{"formula": "Ca-Au-Ga-Sn compound Ca2Au4Ga3Sn", "sg": "C222", "xc": "GGA-PBEsol", "DOS near EF (about ±0.4 eV) [states/eV per atom]": 0.403}
{"formula": "In2AsSb", "sg": "P4/nmm", "xc": "r²SCAN", "volume per atom [A^3/atom]": 26.9}
{"formula": "Sb2AsS2", "sg": "C2/m", "case": "Sn substituting for As, 1 in 6", "xc": "SOGGA", "remark": "doubtful: it includes the strain energy of another functional's geometry", "substitution energy E_sub [eV]": 0.56}
{"formula": "Mg-Zr-Rh compound MgZr4Rh5", "sg": "P4/mmm", "case": "(110)-oriented surface, 9.2 Å film", "xc": "r2SCAN+rVV10", "γ_surf [J m⁻²]": 1.75}
{"formula": "RbAuSeS2", "sg": "C2/c", "case": "(110) surface, 10.9 Å film", "xc": "r²SCAN", "γ_surf [J m⁻²]": 0.16}
{"formula": "SiN2", "sg": "Pa-3", "xc": "mBJ", "computed maximum gap around the Fermi energy [eV]": 6.384, "computed HOMO-LUMO gap [eV]": 6.384}
{"formula": "Sr3CaGe2S8", "sg": "C2", "xc": "r²SCAN", "electron effective mass m* [m0]": 0.63}
{"formula": "chromium tin oxide (CrSnO2)", "sg": "P63/mmc", "case": "Sb substituting for Sn, 1 in 8", "xc": "r²SCAN", "DOS near EF (about ±0.4 eV) [states/eV per atom]": 0.107, "spin polarization around the Fermi energy [%]": 4.36, "total magnetic moment per cell [Bohr magnetons]": 23.79, "maximum spin magnetic moment on a single atom [Bohr magnetons]": 2.634}